Computed values

Within DFT (r2SCAN), VFe4AlSi2 (R3m) (-1.6% uniaxial strain along [0001]) is found to have a density of states within about 0.4 eV of the Fermi energy of 0.404 states/eV per atom, a ΔE vs. the undeformed cell of 3.504 meV atom⁻¹ and a σ (uniaxial, tension positive) of -6.619 GPa. MgZn2O3 (P3m1) was studied in DFT (r2SCAN), where its atomic volume equals 12 Å³/atom. In<sub>3</sub>GaAs<sub>3</sub>Bi (P4/mmm, tetragonal) was studied in r2SCAN+rVV10, where its R(589 nm) equals 65.36 %, its optical constant n at 589 nm equals 4.263, its optical constant n at 193 nm equals 1.127 and its optical extinction coefficient at a wavelength of 193 nm equals 1.826. Within PET-MAD-S 1.6 (machine-learned potential), Ca<sub>2</sub>AlNS<sub>2</sub> (Cmc2<sub>1</sub>, orthorhombic) is found to have an enthalpy of formation of -1.9 eV atom⁻¹.